Simulation summary

Al2AsGa2N3 [Cm]
functional: DFT-r2SCAN
mean distance between the arsenic site and the 4 closest atoms: 2.287 Å

Cd3Pb3S2Se4 [P3m1]
functional: DFT (LDA)
remark: doubtful: it includes the strain energy of another functional's geometry
E_f: -0.39 eV/atom

F2Fr3H [P-3m1]
functional: r2SCAN+SOC
average volume per atom: 30.6 A^3/atom

Ge2Li [R-3m]
functional: DFT-PBEsol
average volume per atom: 19.0 A^3/atom

monoclinic HfO2 [P21/c]
functional: DFT-PBEsol
remark: doubtful
harmonic mean of the directional hole effective masses: 2.616 m_0

AlNaO8W2 [P-3m1]
functional: rSCAN
calculated lowest direct bandgap: 5.165 eV

FeSe [P63/mmc]
functional: LDA+SOC
DOS near EF (about ±0.2 eV): 1.118 states/eV per atom
largest local magnetic moment (spin contribution): 1.494 μB
largest magnitude of the atomic orbital moment μL: 0.072 μB

AgCuGa2Se4 [Aem2]
functional: PET-OMAD-S (machine-learned potential)
G_Hill: 21.08 GPa
Hill Young's modulus EH: 56.61 GPa
highest zone-center phonon frequency of the computed cell: 261.9 cm^-1
E − E(I-4 ordering): 32.49 meV/atom
Hill-averaged Poisson ratio: 0.343
isotropic aggregate VP: 3.950 km/s

HfRh4In2Si [P4/mmm], -2% biaxial strain in the (001) plane
functional: DFT-HSE06
calculated bandgap: 0.00 eV

C3NTi2Zr2 [R-3m]
functional: SCAN+rVV10
E_f: -1.24 eV/atom

Nb3Ta10 [P-1]
functional: PET-MAD-S 1.6 (machine-learned potential)
average volume per atom: 18.2 A^3/atom

Co4CrGa3 [P4/mmm], at 16 GPa
functional: DFT-HSE06
DOS near EF (about ±0.2 eV): 0.334 states/eV per atom
spin polarisation near the Fermi level: 22.25 %
largest local magnetic moment (spin contribution): 1.776 μB

ordered Hg0.75Zn0.25Se0.75Te0.25 [Pmm2]
functional: Stillinger-Weber (force field)
G_Hill: 19.56 GPa
Hill Young's modulus EH: 52.24 GPa
Hill-averaged Poisson ratio: 0.336
isotropic aggregate VP: 3.220 km/s
polycrystalline shear wave velocity: 1.602 km/s
Debye temperature ΘD from the average sound velocity: 176.0 K

VNi2Si3 [P-4m2]
functional: DFT-r2SCAN
average volume per atom: 13.2 A^3/atom

Ag3Ir4W [I4/mmm]
functional: DFT-HSE06
DOS near EF (about ±0.2 eV): 0.704 states/eV per atom
G_Hill: 79.78 GPa
Hill Young's modulus EH: 213.4 GPa
elastic stiffness c11: 318.1 GPa
elastic stiffness c12: 157.2 GPa
elastic stiffness c13: 191.6 GPa

Co8MoNb2Ta [P3m1], at 5 GPa
functional: rev-vdW-DF2
DOS near EF (about ±0.4 eV): 1.493 states/eV per atom
spin polarisation near the Fermi level: -0.74 %
largest local magnetic moment (spin contribution): 0.065 μB

Cu2Ge4La3 [C2/m], -1.2% uniaxial strain along [100]
functional: DFT-r2SCAN
DOS near EF (about ±0.2 eV): 0.422 states/eV per atom
strain-induced change in total energy: 1.451 meV/atom
uniaxial stress (tension positive): -1.551 GPa

Ga2In2N5Y [Immm]
functional: DFT-HSE06
calculated bandgap: 1.63 eV

NbS2Se2Sn [P-3m1], +1% biaxial strain in the (0001) plane, other dimensions held
functional: HSE06+D3(BJ)
DOS near EF (about ±0.2 eV): 0.290 states/eV per atom

Hf4NbN4 [I4/m], at 5 GPa
functional: DFT-r2SCAN
ΔV/V: -1.840 %

CGe4Sn7 [P3m1]
functional: DFT-HSE06
calculated bandgap: 0.00 eV

GaRu2Sc3 [P4/mmm]
functional: DFT-PBEsol
average volume per atom: 16.7 A^3/atom

ordered Fe2Si1.5Ge1.5 [C222], +1.5% uniaxial strain along [001], other dimensions held
functional: DFT-HSE06
calculated lowest direct bandgap: 0.777 eV

Ga4Pd2Sc [R-3m]
functional: MACE-MPA-0 (machine-learned potential)
B0: 91 GPa